Calculated properties

| formula | space group | case | theory | remark | result |
|---|---|---|---|---|---|
| intermetallic MgLaRu | #157 | point defect Au_{Ru} (next to 3 La and 6 Mg), 1 in every 9 substituted | MS-B86bl | - | average DOS within approximately ±0.4 eV of the Fermi level 0.552 states/eV per atom |
| BaRuPtO6 | P312 | (11-20) surface, 5.3 Å film | r²SCAN+rVV10 | doubtful: it includes the strain energy of another functional's geometry | surface energy γ 0.89 J m⁻² |